Compound, Case, Method, Remark, Stable charge with the Fermi level at the VBM of Si0.75Ge0.25 [e], Stable charge with the Fermi level at the CBM of Si0.75Ge0.25 [e]
Si vacancy with added H near the interface of SiO2 on Si0.75Ge0.25(001) strained to Si, "located in Si0.75Ge0.25, interface 1 at a distance of 0.9 Å", TASK, one site in one model; shallow levels aren't counted; the passivant doesn't stay bonded at the defect; the defect moves or rebonds away from this site; includes a wider rearrangement of the stack, 0.00, -1
Fe on Si's site near the interface of pseudomorphic Si0.75Ge0.25 on Si(001), "2.1 Å inside the Si0.75Ge0.25 layer from interface no. 1, 4-fold Si coordination", HSE06, one site in one model; shallow levels aren't counted, 0.00, -2